protonolysis reaction PtClI(CO)$_2$(g) + HI(g) → PtI$_2$(CO)$_2$(g) + HCl(g) by ωB97X-D3(BJ) → Pt-I distance (new bond in the first product) 2.59 Å, Pt-I Mayer bond order (new bond in the first product) 0.78, Hirshfeld charge on the Pt in the first product 0.19 e, H-Cl distance (new bond in the second product) 1.28 Å, H-Cl Mayer bond order (new bond in the second product) 0.99